[r2SCAN-D4/SMD//B3LYP-D4] reaction in water in which HF, acting with H3PO4, cleaves the Si–N bond of a Si(CH3)(NH2)2-NHSiH3 cluster used to model SiCN, 3 further explicit waters, etchant at 1 mol/L, its parts already together, associative path (remark: this method missed its lab check): ΔG(separated reactants → reactant complex) at 25 °C = -26.8 kJ/mol, Gibbs free energy of the first transition state (Si-F bond formation) relative to the separated reactants at 25 °C = -14.1 kJ/mol, relative Gibbs energy of intermediate 1 (adduct, 25 °C, separated reactants = 0) = -72.1 kJ/mol, relative Gibbs energy of the adduct INT2 (25 °C, separated reactants as zero) = -43.8 kJ/mol, ΔG(TS3) vs. separated reactants (Si–O formation, H transfer, 25 °C) = -32.0 kJ/mol, Int3 adduct free energy vs. free reactants (25 °C) = -98.0 kJ/mol
[HSE06] wurtzite gallium mononitride, Ge–Ca complex (Ge_Ga–Ca_Ga), in its lowest form at each charge (remark: not checked against measurements): ΔE_f (q = 0) at a hydrostatic volume change ΔV/V_0 = -1.5% = 182 meV, ΔE_f (q = 0) at a hydrostatic volume change ΔV/V_0 = +1.5% = -179 meV, E_form(ε_biax = -2%) − E_form(ε_biax = 0), (001) plane, q = 0 = 387 meV, E_form(ε_biax = +2%) − E_form(ε_biax = 0), (001) plane, q = 0 = -423 meV, formation energy at -1% strain under [100] uniaxial stress relative to the unstrained crystal, charge state 0, energetically most favourable orientation = 66 meV, formation energy at +1% strain under [100] uniaxial stress relative to the unstrained crystal, charge state 0, energetically most favourable orientation = -72 meV
[r2SCAN+rVV10//rev-vdW-DF2] bond cleavage in Ta(CH3O)5(NH3)* yielding Ta(CH3O)5(NH2)* + H* on ε-TaN(10-11) terminated by N atoms (remark: this method puts whole depositions too far uphill): surface reaction energy ΔE, each adsorbate in its own cell = -0.60 eV
[ωB97M-V/SMD//B3LYP-D4] intermediate in the aqueous cleavage of the Si-Si bond of Si(OH)3-SiH2BH3⁻ (a cluster model of boron-doped silicon) by HF2⁻, 3 further explicit waters, etchant at 1 mol/L, associative path; at this point: adduct (remark: continuum solvation is poor at so high a charge): Si-Si WBO (bond to leaving group) = 0.89, central Si atomic charge (IAO) = 1.50 e, IAO charge on the leaving Si = 0.22 e, Wiberg bond index of the newly formed Si–F bond = 0.41
[r²SCAN] one oxygen atom introduced into the amorphous Ru80P20 structure, mean over cells, without zero-point energy (remark: not checked against measurements; a most stable site has a host atom moved to another place, and a lower one may have been missed; a learned potential made the glass): ΔE_sol per atom from triplet O2(g) at the lowest-energy site = -0.71 eV
[HSE06 on r2SCAN geometries] amorphous In-Zn-O with In:Zn = 1:2, O atom (bonded to 2 In and 2 Zn; to 2 In and 1 Zn without the defect; 2.81 Å from the defect) at interstitial H (charge -1; as H on metal; nearest metals In at 1.9 Å, In at 2.0 Å, Zn at 2.8 Å, In at 2.9 Å and Zn at 3.1 Å) (remark: such values missed their lab check; a learned potential made the glass; usually not the lowest form at this charge): NQCC C_Q for ¹⁷O = -1.17 MHz
[PBE0-D3(BJ)//ωB97X-D3(BJ)] gas-phase addition Mo((CH3)3CN)2(N(CH3)2)2 + HCl → Mo((CH3)3CNH)((CH3)3CN)(N(CH3)2)2Cl (remark: not checked against measurements): activation enthalpy at 298 K relative to the separated reactants on the singlet surface = -46.5 kJ/mol
[r2SCAN molecular dynamics] pristine Ge(100) in the p(2×2) asymmetric-dimer structure, one impact of a neutral 15 eV Ar atom, incident along the normal, aimed at a point 0.1 Å from the highest Ge atom, on a line that passes 0.10 Å from Ge at the top and 1.87 Å from Ge 1.6 Å below the top, slab at 0 K (remark: the slab is thin for this impact; one trajectory, not a mean): Ar projectile depth at deepest penetration (from the topmost host atom, positive downward) = -1.39 Å
[RPBE] interphase-boundary diffusion of Pt along coincidence-matched Rh(111)/Al-terminated α-Al2O3(0001), matched at 3:1 surface cells, rotated by 30°, Al2O3 strained by -2.2% and -2.2% (remark: the same calculation in r2SCAN missed its lab check; an idealized interface; the cell's two interfaces act on each other across the thin layer): relative energy of substitutional Pt, referenced to the most stable Pt state there = 0.00 eV, E(Pt_Rh + V_Rh pair) − E(most stable Pt state there) = 0.85 eV
[PBE0-D3(BJ)//ωB97X-D3(BJ)] gas-phase dissociation YCl2(NEt2) → YCl(NEt2) + Cl (remark: not checked against measurements): bond dissociation energy (BDE) at 0 K = 5.30 eV
[r2SCAN with HSE06 band edges] bixbyite lanthanum sesquioxide, Si at an interstitial site (Si_i) (remark: a further charge may be stable; a lower state may be missing): highest stable defect charge state = 4 e, lowest value of q among the stable charge states = 3 e
[r²SCAN] In-Ga-Zn oxide (amorphous, 5:1:6 metal atomic ratio), In atom (with a share of the trapped electrons; neighbours O at 2.08, 2.11 and 2.18 Å; nearest metal In at 2.96 Å; 1.5 Å from the defect) at an O vacancy (charge 0; the missing O was bonded to 3 In; nearest metals In at 1.5 Å, In at 2.2 Å, In at 2.6 Å, In at 3.5 Å and Zn at 3.5 Å) (remark: such values missed their lab check, which had only other elements; a learned potential made the glass; includes a lasting rearrangement of the glass; the sign means little, as η is near 1): QCC C_Q for In-115 = -188 MHz, EFG asymmetry parameter η = 0.87